DFT results

According to DFT-PBEsol, TiMo2Ru intermetallic (I4/mmm) has an elastic constant C33 of 439.0 GPa, an elastic constant C44 of 92.51 GPa, a Poisson's ratio (Hill average) of 0.311, a longitudinal speed of sound in a polycrystal of 6.424 km/s, a transverse speed of sound in a polycrystal of 3.364 km/s and an elastic Debye temperature of 456.4 K. At the HSE06+D3(BJ) level, HfZrSnTe6 (hafnium zirconium tin telluride) (P312) shows an elastic constant C33 of 53.48 GPa, an elastic constant C44 of 20.47 GPa and a Poisson's ratio (Hill average) of 0.279. At the DFT-PBEsol level, Pb4Hg2Se5Te (P-3m1) shows an elastic constant C33 of 78.20 GPa, an elastic constant C44 of 20.94 GPa, a Poisson's ratio (Hill average) of 0.352, a longitudinal speed of sound in a polycrystal of 3.028 km/s, a transverse speed of sound in a polycrystal of 1.445 km/s and an elastic Debye temperature of 161.0 K. According to hybrid DFT (HSE06), CuNiSi4 (R-3m) has an elastic constant C33 of 150.6 GPa, an elastic constant C44 of 12.69 GPa, a Poisson's ratio (Hill average) of 0.427, a longitudinal speed of sound in a polycrystal of 5.912 km/s, a transverse speed of sound in a polycrystal of 2.110 km/s and an elastic Debye temperature of 296.6 K.